Simulation summary

Calculations on the reaction O-AlMe(OH)* + H2O → O-Al(OH)2* + CH4 (co-reactant's ligand exchange; following O-H* + AlMe3 → O-AlMe2* + CH4 and then O-AlMe2* + H2O → O-AlMe(OH)* + CH4; the grafted Al is bonded to one O and one OH of the surface) on α-cristobalite SiO2(101) with 4.9 single silanols per nm² (1.63 nm² cell) with transition-state theory on HSE06-D3(BJ)//r2SCAN+rVV10 (remark: r2SCAN+rVV10 missed its lab check on barriers) yield a common logarithm of the reaction rate in s⁻¹ per open site under 1 Torr of reactant gas at 200 °C of -1.4, a common logarithm of the reaction rate in s⁻¹ per open site under 1 Torr of reactant gas at 300 °C of -0.9, a common logarithm of the reaction rate in s⁻¹ per open site under 1 Torr of reactant gas at 400 °C of -0.5, a log10 of the rate constant (s⁻¹) for reaction from the adsorbed state at 100 °C of -4.3, a log10 of the rate constant (s⁻¹) for reaction from the adsorbed state at 200 °C of -0.8 and a log10 of the rate constant (s⁻¹) for reaction from the adsorbed state at 300 °C of 1.6.
Calculations on the etch step PF3(g) → F (on 1 Ge) + PF2 (on 1 Ge) (PF3 breaking its P-F bond) on bare Ge(111), with adatoms and rest atoms (2×2) (simulation box with 1.66 nm² in-plane area) with transition-state theory on HSE06-D3(BJ)//r2SCAN+rVV10 (remark: not checked against measurements; a lower path may exist) yield a log10 of the elementary-step rate per free surface site in s⁻¹ from the gas at p = 1 Torr and T = 25 °C of -12.4, a log10 of the elementary-step rate per free surface site in s⁻¹ from the gas at p = 1 Torr and T = 250 °C of -6.6, a log10 of the elementary-step rate per free surface site in s⁻¹ from the gas at p = 1 Torr and T = 600 °C of -3.4, a log10 of the rate constant in s⁻¹ for reaction from the adsorbed state at 25 °C of -7.8, a log10 of the rate constant in s⁻¹ for reaction from the adsorbed state at 250 °C of 0.3 and a log10 of the rate constant in s⁻¹ for reaction from the adsorbed state at 600 °C of 4.7.